Within PBEsol, InP [P6_3mc, no. 186] (on the lattice of InAs) is found to have a shear modulus (Hill average) of 29.68 GPa, a Young's modulus (Hill average) of 70.62 GPa, an elastic constant C11 of 80.77 GPa, an elastic constant C12 of 20.96 GPa, an elastic constant C13 of 11.73 GPa and an elastic constant C33 of 91.03 GPa. When unstrained InP (F-43m) is measured, the shear modulus is 34 GPa and the Young's modulus is 89 GPa.
B1 LiCl was studied in r2SCAN+rVV10, where its shear modulus (Hill average) equals 26.21 GPa, its Young's modulus (Hill average) equals 63.75 GPa, its elastic constant C11 equals 68.60 GPa, its elastic constant C12 equals 21.84 GPa and its elastic constant C44 equals 28.29 GPa. As measured, LiCl (Fm-3m) has a shear modulus of 20.04 GPa (rock salt, 300 K, Hill average of measured single-crystal constants, ultrasonic pulse), a Young's modulus of 47.97 GPa (NaCl structure, polycrystal, 298 K, Voigt-Reuss-Hill average of single-crystal constants, from single-crystal elastic constants), a C11 of 49.4 GPa (rock-salt, single crystal, 298 K), a C12 of 22.8 GPa (single crystal, 300 K) and a C44 of 24.95 GPa (single crystal, 295 K).